{"formula": "ILaTl", "sg": "No. 164", "case": "free-standing 2D crystal, 2 layers thick", "xc": "rVV10", "cleavage energy E_cl [J/m2]": 0.27}
{"formula": "Y3ZnGa2", "case": "(110) film, about 10 Å thick, with In for the outermost Ga", "xc": "DFT-PBEsol", "density of states within about 0.2 eV of the Fermi energy [states/eV per atom]": 0.719}
{"formula": "Ba5Sb4(001)", "sg": "No. 64", "case": "t_film = 9.0 Å", "xc": "hybrid DFT (HSE06)", "theoretical band-gap energy [eV]": 1.52}
{"formula": "LaO4Pd2", "sg": "No. 88", "case": "neutral oxygen interstitial, relative to the pure elements, supercell of 28 atoms", "xc": "SevenNet-l3i5 (machine-learned potential)", "energy of formation [eV]": 1.15}
{"formula": "Fe6Co", "sg": "R-3m", "case": "neutral Fe vacancy (next to 8 Fe), 28-atom cell, Co-rich", "xc": "hybrid DFT (HSE06)", "remark": "doubtful: it includes the strain energy of another functional's geometry", "energy of formation [eV]": 0.63}
{"formula": "Ga2Mn", "sg": "No. 123", "xc": "LAK", "density of states within about 0.4 eV of the Fermi energy [states/eV per atom]": 0.423, "near-E_F spin polarization [%]": -21.57, "maximum spin magnetic moment on a single atom [Bohr magnetons]": 2.677}
{"formula": "BeTe2Zn", "sg": "No. 26", "xc": "DFT-PBEsol", "bulk modulus B_0 [GPa]": 55}
{"formula": "Cs4O4Rh", "sg": "No. 87", "xc": "MACE-MPA-0 (machine-learned potential)", "remark": "not the ground state", "C44 [GPa]": 3.40, "Poisson's ratio (Voigt–Reuss–Hill average)": 0.361, "longitudinal wave velocity of the polycrystalline aggregate [km/s]": 2.618, "transverse sound velocity v_t of the polycrystalline aggregate [km/s]": 1.221, "Debye temperature Θ_D from the average sound velocity [K]": 138.8}
{"formula": "stannite Cu2Se4SnZn", "case": "antimony substituting for tin, substituted fraction x = 1/4", "xc": "DFT (r2SCAN)", "energy of substitution [eV]": 1.16}
{"formula": "Hf3TaNi2", "sg": "Fmm2", "case": "(110) surface, 6.6 Å film", "xc": "DFT-PBEsol", "density of states within about 0.2 eV of the Fermi energy [states/eV per atom]": 1.081}
{"formula": "Ge2LaMgRh(100)", "sg": "No. 119", "case": "t_film = 6.2 Å", "xc": "DFT (r2SCAN)", "density of states within about 0.2 eV of the Fermi energy [states/eV per atom]": 0.639}
{"formula": "AsIn6Sb5", "sg": "No. 99", "case": "neutral arsenic-on-antimony antisite (site 2 of 5), relative to the pure elements, supercell of 24 atoms", "xc": "rMS-RPBEl", "remark": "doubtful: it includes the strain energy of another functional's geometry", "energy of formation [eV]": 0.08}
{"formula": "Ag2AlMo12Pt", "sg": "No. 10", "case": "neutral molybdenum-on-silver antisite (site 1 of 2), relative to the pure elements, supercell of 32 atoms", "xc": "hybrid DFT (HSE06)", "remark": "doubtful: it includes the strain energy of another functional's geometry", "energy of formation [eV]": -1.59}
{"formula": "Zr2C", "sg": "C2/m", "case": "Cl substituting for C, 1 in 12", "xc": "hybrid DFT (HSE06)", "density of states within about 0.4 eV of the Fermi energy [states/eV per atom]": 0.503}
{"formula": "As2BaP", "sg": "No. 12", "xc": "hybrid DFT (HSE06)", "cell length a [angstrom]": 11.84, "unit cell dimension b [angstrom]": 7.976, "c [angstrom]": 4.955, "mass per unit volume [g/cm^3]": 4.915, "mean distance to the closest neighbouring atom [angstrom]": 2.527, "conventional unit-cell parameter β [degrees]": 113.3}
{"formula": "ThCr2Si2-type Co2Si2Sr", "case": "neutral silicon-site vacancy, cell size N_atoms = 25", "xc": "DFT (r2SCAN)", "average outward relaxation of the first-neighbor shell around the defect [angstrom]": 0.009, "maximum host-atom displacement [angstrom]": 0.112}